Crystal & Space group & System & Functional & Calculated VBM–CBM gap [eV] & experimental value \\
\hline
Ba1 Cu2 Ga2 Y1 & P3̄m1, no. 164 & -2.4% strain applied along the [11̄00] axis & DFT (r2SCAN) & 0.00 & - \\
GaAlTe2 & P-6m2 & - & B1WC & 1.29 & - \\
Ga2 S3 & Cm, no. 8 & -0.8% strain applied along the [001] axis & DFT (r2SCAN) & 1.94 & unstrained Ga2 S3 (Cc): band gap = 3.2 eV \\
Al3 Ga2 P5 & Cm, no. 8 & +0.75% strain applied along the [100] axis & hybrid DFT (HSE06) & 2.26 & - \\
Cu3 In3 Ni2 Pd4 & P3m1, no. 156 & - & DFT-LDA & 0.00 & - \\
Hg1 Mo1 O4 & C2/c, no. 15 & - & TPSS & 2.21 & - \\
Ga1 Mg2 O8 Ti3 & R3̄m, no. 166 & in the unit cell of Mg₂Al₃GaO₈ & hybrid DFT (HSE06) & 0.00 & - \\
Ca1 K2 Se2 & P3̄m1, no. 164 & (101̄0) biaxial strain, ε = +1.6% & RS-DDH & 3.38 & - \\